First-principles data

Task: estimate the DFT (LDA) result for Si5GeN8 (space group Pm) (+2.4% uniaxial strain along [010]).
Answer: CBM effective mass 0.50 m_0

Q: What does PBE+U give for rutile-type MgF2?
A: The CBM effective mass is 0.53 m_0.

Q: What does DFT (PBEsol) give for GeSi3 (space group Cm) (-0.75% uniaxial strain along [100])?
A: The CBM effective mass is 0.27 m_0.

Task: estimate the DFT (r2SCAN) result for Ti2LaNaO6 (space group P4/mmm) (remark: doubtful).
Answer: CBM effective mass 0.66 m_0

Task: estimate the DFT (LDA) result for AlN (space group Pa-3).
Answer: CBM effective mass 0.25 m_0

Q: What does revTPSS give for Sc2Mg3N4 (space group C2/c) (on the lattice of Mg3Al2N4)?
A: The CBM effective mass is 0.53 m_0.

Task: estimate the DFT (PBE) result for La2GaAlO6 (space group P4/mmm).
Answer: CBM effective mass 0.57 m_0

Task: estimate the DFT (PBE) result for BiYCaBaO6 (space group F-43m).
Answer: CBM effective mass 0.39 m_0

Task: estimate the LAK result for PbBr2 (space group P42/mnm).
Answer: CBM effective mass 0.54 m_0

Task: estimate the DFT (PBEsol) result for polar orthorhombic ZrO2 (+3% biaxial strain in the (100) plane) (remark: doubtful).
Answer: CBM effective mass 1.57 m_0

Q: What does DFT (PBEsol) give for HfZr3O8 (space group Amm2) (-2% biaxial strain in the (001) plane)?
A: The CBM effective mass is 0.84 m_0.

Task: estimate the LAK result for AlLiH4 (space group I41/a) (+1% uniaxial strain along [001]).
Answer: CBM effective mass 0.57 m_0

Task: estimate the DFT (PBEsol) result for cubic BSb.
Answer: CBM effective mass 0.32 m_0

Q: What does DFT (PBE) give for InScO3 (space group R32) (+3% biaxial strain in the (0001) plane)?
A: The CBM effective mass is 0.31 m_0.

Task: estimate the DFT (PBEsol) result for a 2D sheet of Bi4CdSnTe8 (remark: doubtful: the gap is so narrow that the bands may be inverted).
Answer: CBM effective mass 0.11 m_0

Q: What does DFT (PBEsol) give for HfSnO4 (space group P4/mmm)?
A: The CBM effective mass is 0.22 m_0.

Q: What does DFT (PBE) give for CsRbSnBr6 (space group F-43m) (on the lattice of CsRbSnI6)?
A: The CBM effective mass is 0.71 m_0.

Task: estimate the revTPSS result for InAlN2 (space group P-4m2).
Answer: CBM effective mass 0.14 m_0

Q: What does DFT (LDA) give for NbTaAg2O6 (space group R-3)?
A: The CBM effective mass is 0.44 m_0.

As measured, SiO2 (amorphous) has an electron mass of 0.5 m_e (film, tunnelling effective mass, thermally grown thin oxide, Fowler-Nordheim tunnelling).
Q: What does DFT (PBE) give for SiO2 (space group Pna21) (+0.75% shear strain between [100] and [010])?
A: The CBM effective mass is 0.55 m_0.

Task: estimate the DFT (PBEsol) result for AlInO3 (space group P63/mmc) (at 1.5 GPa).
Answer: CBM effective mass 0.27 m_0

Q: What does DFT (PBE) give for HfAl2BaO6 (space group P4/mmm)?
A: The CBM effective mass is 0.55 m_0.

Q: What does DFT (PBEsol) give for Zn2Na2CSe (space group P4mm) (+2.4% uniaxial strain along [001])?
A: The CBM effective mass is 0.12 m_0.

Task: estimate the DFT (r2SCAN) result for a sheet of TiBr2 (-1.2% uniaxial strain along a shortest lattice vector).
Answer: CBM effective mass 1.14 m_0